formula	symmetry	case	method	remark	isotropic ¹¹⁹Sn hyperfine coupling a [MHz]	axial ¹¹⁹Sn hyperfine coupling b (A∥ = a + 2b) [MHz]
rutile SnO2	P42/mnm	vacancy of Sn, charge -2, spin 1, about Ci symmetry, nucleus: Sn with 6 O at 1.96 to 2.10 Å, 3.83 Å from the atom with the most spin, mean of 2 alike	HSE	this charge is never the stable one; the isotropic part lacks core polarization	7.55	-0.24